DFT results

When Ba2ZrTaO6 (Fm-3m) is calculated with MACE-MPA-0 (machine-learned potential), the Voigt–Reuss–Hill shear modulus is 75.04 GPa, the VRH-averaged elastic modulus E is 192.5 GPa, the highest Gamma-point phonon wavenumber of the calculated cell is 637.5 cm^-1, the mixing enthalpy with respect to Pm-3m BaZrO3 and Pm-3m BaTaO3 is -6.159 meV/atom, the Poisson's ratio νH in the Hill approximation is 0.282 and the longitudinal sound velocity vl (polycrystalline) is 5.850 km/s.
When orthorhombic mercury zinc telluride Hg2ZnTe3 (Imm2) is calculated with GGA-PBE, the Voigt–Reuss–Hill shear modulus is 15.62 GPa, the VRH-averaged elastic modulus E is 41.15 GPa, the Poisson's ratio νH in the Hill approximation is 0.317, the longitudinal sound velocity vl (polycrystalline) is 2.904 km/s, the transverse acoustic velocity vT in polycrystalline form is 1.503 km/s and the θD from elastic constants is 154.6 K.
We ran SevenNet-l3i5+D3(BJ) (machine-learned potential) on InGa5P6 (P3m1) and found that its Voigt–Reuss–Hill shear modulus is 35.72 GPa, its VRH-averaged elastic modulus E is 92.22 GPa, its elastic modulus C11 is 121.4 GPa, its elastic modulus C12 is 48.76 GPa, its elastic modulus C13 is 41.65 GPa and its elastic modulus C33 is 156.9 GPa.
We ran MACE-MPA-0 (machine-learned potential) on Ga4AlIn3Sb8 (P3m1) and found that its Voigt–Reuss–Hill shear modulus is 22.57 GPa, its VRH-averaged elastic modulus E is 58.17 GPa, its elastic modulus C11 is 77.00 GPa, its elastic modulus C12 is 35.37 GPa, its elastic modulus C13 is 24.89 GPa and its elastic modulus C33 is 89.23 GPa.
When ZnCd2Mn3Te6 (P312) is calculated with SevenNet-l3i5 (machine-learned potential) (remark: not the ground state), the Voigt–Reuss–Hill shear modulus is 7.02 GPa, the VRH-averaged elastic modulus E is 20.03 GPa, the elastic modulus C11 is 60.59 GPa, the elastic modulus C12 is 48.65 GPa, the elastic modulus C13 is 33.53 GPa and the elastic modulus C33 is 60.97 GPa.
When monoclinic ordered Ta3.5Nb0.5CN (Pm) is calculated with PET-OMat-S (machine-learned potential), the Voigt–Reuss–Hill shear modulus is 104.6 GPa, the VRH-averaged elastic modulus E is 274.4 GPa, the highest Gamma-point phonon wavenumber of the calculated cell is 656.7 cm^-1, the mixing enthalpy with respect to P21/m Nb4CN and P21/m Ta4CN is -6.735 meV/atom, the Poisson's ratio νH in the Hill approximation is 0.312 and the longitudinal sound velocity vl (polycrystalline) is 5.194 km/s.
When triclinic In2AsO5 (P-1) is calculated with GGA-PBE, the Voigt–Reuss–Hill shear modulus is 38.96 GPa, the VRH-averaged elastic modulus E is 99.42 GPa, the highest Gamma-point phonon wavenumber of the calculated cell is 796.6 cm^-1, the Poisson's ratio νH in the Hill approximation is 0.276, the longitudinal sound velocity vl (polycrystalline) is 4.686 km/s and the transverse acoustic velocity vT in polycrystalline form is 2.607 km/s.
We ran PET-OMat-S (machine-learned potential) on orthorhombic tungsten titanium iridium oxide WTiIr2O8 (Immm) and found that its Voigt–Reuss–Hill shear modulus is 93.00 GPa, its VRH-averaged elastic modulus E is 246.9 GPa, its Poisson's ratio νH in the Hill approximation is 0.328, its longitudinal sound velocity vl (polycrystalline) is 6.286 km/s, its transverse acoustic velocity vT in polycrystalline form is 3.183 km/s and its θD from elastic constants is 474.5 K.
We ran GGA-PBEsol on tetragonal WBa2TeO8 (I-4) and found that its Voigt–Reuss–Hill shear modulus is 24.46 GPa, its VRH-averaged elastic modulus E is 64.91 GPa, its highest Gamma-point phonon wavenumber of the calculated cell is 909.7 cm^-1, its mixing enthalpy with respect to I41/a BaWO4 and I41/a BaTeO4 is 0.436 meV/atom, its Poisson's ratio νH in the Hill approximation is 0.327 and its longitudinal sound velocity vl (polycrystalline) is 3.989 km/s.
We ran MACE-MPA-0 (machine-learned potential) on Bi6Sb2AsPO8Cl2 (P1) and found that its Voigt–Reuss–Hill shear modulus is 15.97 GPa, its VRH-averaged elastic modulus E is 39.61 GPa, its highest Gamma-point phonon wavenumber of the calculated cell is 550.5 cm^-1 and its mixing enthalpy with respect to Cm Bi3SbPO4Cl and Cm Bi3SbAsO4Cl is -3.695 meV/atom.
When tetragonal ordered PbSe0.5S0.5 (P4/mmm) is calculated with PET-OMAD-S (machine-learned potential), the Voigt–Reuss–Hill shear modulus is 23.62 GPa, the VRH-averaged elastic modulus E is 61.22 GPa, the mixing enthalpy with respect to Fm-3m PbS and Fm-3m PbSe is 11.08 meV/atom, the Poisson's ratio νH in the Hill approximation is 0.296, the longitudinal sound velocity vl (polycrystalline) is 3.183 km/s and the transverse acoustic velocity vT in polycrystalline form is 1.713 km/s.
We ran PET-OMat-S (machine-learned potential) on HfZrN2 (Pm) and found that its Voigt–Reuss–Hill shear modulus is 133.3 GPa, its VRH-averaged elastic modulus E is 338.0 GPa and its Poisson's ratio νH in the Hill approximation is 0.268.
When rhombohedral ordered NaTa0.5Nb0.5O3 (R3) is calculated with SevenNet-0 (machine-learned potential), the Voigt–Reuss–Hill shear modulus is 51.41 GPa, the VRH-averaged elastic modulus E is 133.6 GPa, the elastic modulus C11 is 199.2 GPa, the elastic modulus C12 is 70.35 GPa, the elastic modulus C13 is 69.20 GPa and the elastic modulus C33 is 184.5 GPa.
We ran MACE-MPA-0 (machine-learned potential) on triclinic SnGe4CSi14 (P1) and found that its Voigt–Reuss–Hill shear modulus is 38.53 GPa, its VRH-averaged elastic modulus E is 97.51 GPa, its highest Gamma-point phonon wavenumber of the calculated cell is 467.1 cm^-1, its mixing enthalpy with respect to P1 Ge2CSi7 and P1 SnGe2Si7 is -4.785 meV/atom, its Poisson's ratio νH in the Hill approximation is 0.265 and its hardness (Vickers, empirical estimate) is 5.818 GPa.
We ran PET-OMat-S (machine-learned potential) on hexagonal Pt6Si2Ge (P-6) and found that its Voigt–Reuss–Hill shear modulus is 38.72 GPa, its VRH-averaged elastic modulus E is 108.9 GPa, its highest Gamma-point phonon wavenumber of the calculated cell is 353.6 cm^-1, its Poisson's ratio νH in the Hill approximation is 0.406, its longitudinal sound velocity vl (polycrystalline) is 3.936 km/s and its transverse acoustic velocity vT in polycrystalline form is 1.566 km/s.
When HfZrSn4S8Se4 (Cm) is calculated with PET-OMat-S+D3(BJ) (machine-learned potential), the Voigt–Reuss–Hill shear modulus is 22.74 GPa, the VRH-averaged elastic modulus E is 57.34 GPa, the highest Gamma-point phonon wavenumber of the calculated cell is 346.4 cm^-1, the mixing enthalpy with respect to P3m1 HfSn2S4Se2 and P3m1 ZrSn2S4Se2 is 0.118 meV/atom and the Poisson's ratio νH in the Hill approximation is 0.261.
We ran MACE-MPA-0 (machine-learned potential) on trigonal Nb4CNS2 (P-3m1) and found that its Voigt–Reuss–Hill shear modulus is 82.71 GPa, its VRH-averaged elastic modulus E is 212.9 GPa, its elastic modulus C11 is 252.2 GPa, its elastic modulus C12 is 97.43 GPa, its elastic modulus C13 is 132.9 GPa and its elastic modulus C33 is 280.3 GPa.
We ran PET-OMAD-S (machine-learned potential) on orthorhombic Au2TlGa3 intermetallic (Fmm2) and found that its Voigt–Reuss–Hill shear modulus is 15.81 GPa, its VRH-averaged elastic modulus E is 44.14 GPa, its highest Gamma-point phonon wavenumber of the calculated cell is 181.1 cm^-1, its Poisson's ratio νH in the Hill approximation is 0.396, its longitudinal sound velocity vl (polycrystalline) is 2.814 km/s and its transverse acoustic velocity vT in polycrystalline form is 1.166 km/s.
We ran MACE-MPA-0 (machine-learned potential) on rhombohedral ordered CdInAl0.5Ga0.5O4 (R3m) and found that its Voigt–Reuss–Hill shear modulus is 40.21 GPa, its VRH-averaged elastic modulus E is 110.1 GPa, its elastic modulus C11 is 193.8 GPa, its elastic modulus C12 is 104.5 GPa, its elastic modulus C13 is 105.5 GPa and its elastic modulus C33 is 252.4 GPa.
We ran PET-OMat-S (machine-learned potential) on monoclinic NaLi5ZnGa2 intermetallic (Cm) (remark: doubtful) and found that its Voigt–Reuss–Hill shear modulus is 8.44 GPa, its VRH-averaged elastic modulus E is 22.54 GPa, its highest Gamma-point phonon wavenumber of the calculated cell is 345.0 cm^-1, its mixing enthalpy with respect to C2/m Na6ZnGa2 and C2/m Li6ZnGa2 is 9.821 meV/atom, its Poisson's ratio νH in the Hill approximation is 0.336 and its longitudinal sound velocity vl (polycrystalline) is 3.679 km/s.
We ran PET-MAD-S 1.6 (machine-learned potential) on In4AsPN2 (P-42m) and found that its Voigt–Reuss–Hill shear modulus is 34.73 GPa, its VRH-averaged elastic modulus E is 92.13 GPa, its mixing enthalpy with respect to P-43m In4AsP3 and P-43m In4AsN3 is 55.38 meV/atom, its Poisson's ratio νH in the Hill approximation is 0.327, its hardness (Vickers, empirical estimate) is 5.244 GPa and its longitudinal sound velocity vl (polycrystalline) is 4.765 km/s.
We ran MACE-MPA-0 (machine-learned potential) on Ta3Se3S (Cm) and found that its Voigt–Reuss–Hill shear modulus is 56.92 GPa, its VRH-averaged elastic modulus E is 145.2 GPa and its highest Gamma-point phonon wavenumber of the calculated cell is 252.5 cm^-1.
When orthorhombic SnHfSiGeO8 (Cmm2) is calculated with MACE-MPA-0 (machine-learned potential), the Voigt–Reuss–Hill shear modulus is 116.3 GPa, the VRH-averaged elastic modulus E is 295.3 GPa, the highest Gamma-point phonon wavenumber of the calculated cell is 810.6 cm^-1, the mixing enthalpy with respect to Cmmm Sn2SiGeO8 and Cmmm Hf2SiGeO8 is 1.791 meV/atom, the Poisson's ratio νH in the Hill approximation is 0.270 and the longitudinal sound velocity vl (polycrystalline) is 7.338 km/s.
When monoclinic Sn3TiS4Te3Se (Cm) is calculated with PET-OMat-S (machine-learned potential), the Voigt–Reuss–Hill shear modulus is 10.87 GPa, the VRH-averaged elastic modulus E is 27.26 GPa, the highest Gamma-point phonon wavenumber of the calculated cell is 328.3 cm^-1 and the mixing enthalpy with respect to R3m TiSn3S4Te4 and R3m TiSn3S4Se4 is -5.672 meV/atom.
When Pb3STe2 (I4/mmm) is calculated with GGA-PBEsol, the Voigt–Reuss–Hill shear modulus is 27.14 GPa, the VRH-averaged elastic modulus E is 68.40 GPa, the elastic modulus C11 is 82.38 GPa, the elastic modulus C12 is 50.24 GPa and the elastic modulus C13 is 8.94 GPa.
When NaLiCoAlO4 (Cm) is calculated with PET-OMat-S+D3(BJ) (machine-learned potential), the Voigt–Reuss–Hill shear modulus is 97.15 GPa, the VRH-averaged elastic modulus E is 237.5 GPa, the highest Gamma-point phonon wavenumber of the calculated cell is 644.6 cm^-1, the mixing enthalpy with respect to C2/m Na2CoAlO4 and C2/m Li2CoAlO4 is 26.36 meV/atom, the Poisson's ratio νH in the Hill approximation is 0.222 and the longitudinal sound velocity vl (polycrystalline) is 7.979 km/s.
When Ni2AlAs (Pmn21) is calculated with PET-OMat-S (machine-learned potential), the Voigt–Reuss–Hill shear modulus is 41.29 GPa, the VRH-averaged elastic modulus E is 112.0 GPa, the Poisson's ratio νH in the Hill approximation is 0.356, the longitudinal sound velocity vl (polycrystalline) is 5.215 km/s, the transverse acoustic velocity vT in polycrystalline form is 2.467 km/s and the θD from elastic constants is 347.8 K.
When monoclinic ordered InTe0.75S0.25 (Pm) is calculated with MACE-MPA-0+D3(BJ) (machine-learned potential), the Voigt–Reuss–Hill shear modulus is 9.12 GPa, the VRH-averaged elastic modulus E is 23.28 GPa, the highest Gamma-point phonon wavenumber of the calculated cell is 241.0 cm^-1 and the Poisson's ratio νH in the Hill approximation is 0.276.
When rhombohedral palladium platinum aluminum germanide Pd3PtAl3Ge (R3) is calculated with MACE-MPA-0 (machine-learned potential), the Voigt–Reuss–Hill shear modulus is 55.26 GPa, the VRH-averaged elastic modulus E is 146.5 GPa, the elastic modulus C11 is 207.5 GPa, the elastic modulus C12 is 98.83 GPa, the elastic modulus C13 is 103.4 GPa and the elastic modulus C33 is 238.0 GPa.
When HfGe2SiO8 (Cmmm) is calculated with GGA-PBEsol, the Voigt–Reuss–Hill shear modulus is 133.3 GPa, the VRH-averaged elastic modulus E is 336.6 GPa and the Poisson's ratio νH in the Hill approximation is 0.263.
When Zn3Hg3S4Se2 (P1) is calculated with PET-OMAD-S (machine-learned potential), the Voigt–Reuss–Hill shear modulus is 22.00 GPa, the VRH-averaged elastic modulus E is 59.09 GPa, the highest Gamma-point phonon wavenumber of the calculated cell is 314.3 cm^-1 and the mixing enthalpy with respect to Cm Hg3S2Se and Cm Zn3S2Se is 16.14 meV/atom.
When orthorhombic GaIn2AsSb2 (Imm2) is calculated with GGA-PBE (remark: doubtful), the Voigt–Reuss–Hill shear modulus is 23.38 GPa, the VRH-averaged elastic modulus E is 59.18 GPa, the Poisson's ratio νH in the Hill approximation is 0.265, the hardness (Vickers, empirical estimate) is 3.531 GPa, the longitudinal sound velocity vl (polycrystalline) is 3.697 km/s and the transverse acoustic velocity vT in polycrystalline form is 2.089 km/s.